First-principles data

GFN1-xTB (tight binding) predicts that zinc-blende SiGe has a Voigt–Reuss–Hill shear modulus of 39.00 GPa, an E_VRH of 99.98 GPa, a C11 of 114.2 GPa, a C12 of 57.36 GPa and a C44 of 48.20 GPa.
r2SCAN+rVV10 predicts that chair graphane (CH) has a Voigt–Reuss–Hill shear modulus of 72.35 GPa, an E_VRH of 169.4 GPa, a C11 of 576.5 GPa, a C12 of 42.68 GPa and a C13 of 3.56 GPa.
MACE-MPA-0 (machine-learned potential) gives TiSnSi2O8 (Pmmm) a Voigt–Reuss–Hill shear modulus of 121.9 GPa, an E_VRH of 307.4 GPa, a VRH Poisson's ratio of 0.261, a speed of sound (longitudinal, polycrystalline) of 8.755 km/s, an aggregate shear-wave velocity VS of 4.978 km/s and an elastic Debye temperature θD of 768.1 K.
PET-MAD-S 1.6 (machine-learned potential) gives NaRb3H4 (C2) a Voigt–Reuss–Hill shear modulus of 9.75 GPa, an E_VRH of 23.59 GPa, a maximum phonon frequency at Γ (simulation cell) of 798.9 cm-1, an E − E(Pmmm ordering) of -9.674 meV/atom, a VRH Poisson's ratio of 0.210 and a speed of sound (longitudinal, polycrystalline) of 3.245 km/s.